Computed values

Q: What does DFT-r2SCAN give for a Ga atom (bonded to 4 O; 2.67 Å from the defect) at interstitial H (charge -1; as H on metal; nearest metals Ga at 1.6 Å, In at 1.9 Å, Ga at 2.7 Å, In at 2.9 Å and Ga at 3.0 Å) in amorphous indium gallium oxide with an atomic In:Ga ratio of 1:1 (remark: such values missed their lab check; a learned potential made the glass; usually not the lowest form at this charge)?
A: The gallium-71 quadrupolar coupling C_Q is 15.4 MHz and the EFG asymmetry parameter η is 0.60.

Q: What does DFT-r2SCAN give for a Ga atom (bonded to 5 O; 3.37 Å from the defect) at an O vacancy holding one H (charge +1; as H on metal; the missing O was bonded to 3 Ga; nearest metals Ga at 1.7 Å, Ga at 2.5 Å, Ga at 2.6 Å, Ga at 3.6 Å and Ga at 3.6 Å) in amorphous Ga2O3 (remark: such values missed their lab check; a learned potential made the glass; includes a lasting rearrangement of the glass)?
A: The gallium-71 quadrupolar coupling C_Q is -11.5 MHz and the EFG asymmetry parameter η is 0.64.

Task: estimate the LAK on r2SCAN geometries result for a Ga atom (bonded to 4 O; 3.38 Å from the defect) at an O vacancy holding one H (charge +1; as H on metal; the missing O was bonded to 2 In, 1 Ga and 1 Zn; nearest metals In at 2.0 Å, Zn at 2.2 Å, In at 2.8 Å, Ga at 3.3 Å and Ga at 3.5 Å) in amorphous InGaZnO4 (cooled at 270 K/ps) (remark: such values missed their lab check; a learned potential made the glass; includes a lasting rearrangement of the glass).
Answer: gallium-71 quadrupolar coupling C_Q 26.6 MHz

Q: What does HSE06 on r2SCAN geometries give for a Ga atom (bonded to 4 O; 2.93 Å from the defect) at an O vacancy holding one H (charge +1; as H on metal; the missing O was bonded to 1 In, 1 Ga and 2 Zn; nearest metals Zn at 1.9 Å, Zn at 1.9 Å, In at 2.3 Å, Ga at 2.9 Å and Ga at 3.6 Å) in a-InGaZnO (In:Ga:Zn = 1:1:2) (remark: such values missed their lab check; a learned potential made the glass)?
A: The gallium-71 quadrupolar coupling C_Q is 33.3 MHz.

Q: What does LAK on r2SCAN geometries give for a Ga atom (bonded to 4 O; 3.53 Å from the defect) at an O vacancy holding one H (charge +1; as H on metal; the missing O was bonded to 2 In, 1 Ga and 1 Zn; nearest metals In at 2.1 Å, Zn at 2.2 Å, In at 2.2 Å, Ga at 2.4 Å and In at 3.6 Å) in amorphous In-Ga-Zn oxide (In:Ga:Zn = 10:1:1) (remark: such values missed their lab check; a learned potential made the glass)?
A: The gallium-71 quadrupolar coupling C_Q is -15.8 MHz.

Task: estimate the LAK on r2SCAN geometries result for a Ga atom (bonded to 4 O; 3.88 Å from the defect) at interstitial H (charge +1; as a hydroxyl; nearest metals Ga at 2.3 Å, Zn at 2.3 Å, Ga at 2.4 Å, Ga at 2.6 Å and Zn at 2.8 Å) in amorphous gallium zinc oxide with an atomic Ga:Zn ratio of 1:1 (remark: such values missed their lab check; a learned potential made the glass; the sign means little, as η is near 1).
Answer: gallium-71 quadrupolar coupling C_Q 7.7 MHz

Task: estimate the r2SCAN with semicore states result for a Ga atom (bonded to 5 O at 1.85 to 2.03 Å) in a-InGaZnO (In:Ga:Zn = 1:3:2) (pristine, quenched model 7) (remark: such values missed their lab check; a learned potential made the glass).
Answer: gallium-71 quadrupolar coupling C_Q 5.6 MHz

Q: What does r2SCAN with semicore states give for a Ga atom (bonded to 5 O at 1.83 to 2.00 Å) in a-InGaZnO (In:Ga:Zn = 2:2:1) (pristine, quenched model 3) (remark: such values missed their lab check; a learned potential made the glass)?
A: The gallium-71 quadrupolar coupling C_Q is -9.1 MHz.

Q: What does HSE06 on r2SCAN geometries give for a Ga atom (bonded to 6 O at 1.91 to 2.20 Å) in amorphous indium gallium oxide with an atomic In:Ga ratio of 1:5 (pristine, quenched model 2) (remark: such values missed their lab check; a learned potential made the glass)?
A: The gallium-71 quadrupolar coupling C_Q is 8.5 MHz.

Task: estimate the LAK on r2SCAN geometries result for a Ga atom (bonded to 4 O at 1.81 to 1.88 Å) (the lower in coupling of 2 such) in amorphous gallium zinc oxide with an atomic Ga:Zn ratio of 1:2 (pristine, quenched model 1) (remark: such values missed their lab check; a learned potential made the glass).
Answer: gallium-71 quadrupolar coupling C_Q 11.2 MHz

Q: What does LAK on r2SCAN geometries give for a Ga atom (bonded to 4 O; 3.44 Å from the defect) at an O vacancy (charge +2; the missing O was bonded to 1 In, 1 Ga and 2 Zn; nearest metals Zn at 2.1 Å, Zn at 2.2 Å, In at 2.4 Å, Ga at 2.5 Å and In at 3.0 Å) in a-InGaZnO (In:Ga:Zn = 2:1:3) (remark: such values missed their lab check; a learned potential made the glass)?
A: The gallium-71 quadrupolar coupling C_Q is 24.3 MHz.

Q: What does HSE06 on r2SCAN geometries give for a Ga atom (with a share of the trapped electrons; neighbours O at 1.94, 1.95 and 2.05 Å; nearest metal Zn at 2.42 Å; 4.25 Å from the defect) at interstitial H (charge -1; as a hydroxyl; nearest metals Zn at 2.6 Å, Zn at 2.6 Å, Zn at 2.6 Å, Zn at 2.7 Å and Zn at 2.7 Å) in amorphous gallium zinc oxide with an atomic Ga:Zn ratio of 2:1 (remark: such values missed their lab check; a learned potential made the glass; metals trap two of the electrons, and in HSE06 such forms are almost never as stable as charge +1; includes a lasting rearrangement of the glass)?
A: The gallium-71 quadrupolar coupling C_Q is -28.2 MHz and the EFG asymmetry parameter η is 0.40.